Computed values

With r2SCAN, we obtain for ZnO (space group P63mc) with 2.08% Mo occupancy of the Zn sites (8.8×10²⁰ Mo atoms per cm³) (periodic array of neutral dopants, at the undoped r2SCAN lattice, no spin-orbit coupling) (remark: the same calculation in HSE06 missed its lab check) an optical (conductivity) effective mass of electrons of 0.543 m_0 and a bare plasma energy of 2.12 eV.

With LAK on r²SCAN geometries, we obtain for Zr-substituted InGaZnO4 (R3m, 25% of the Ga sublattice, 3.1×10²¹ cm⁻³) (crystal with Ga and Zn in separate layers, periodic array of neutral dopants, at the undoped r2SCAN lattice, no spin-orbit coupling) (remark: the same calculation in HSE06 missed its lab check) an optical (conductivity) effective mass of electrons of 0.633 m_0 and a bare plasma energy of 2.58 eV.